crystal, space group, functional, calculated band gap [eV]
ZnCdC2N4, P2/m, DFT (r2SCAN), 2.46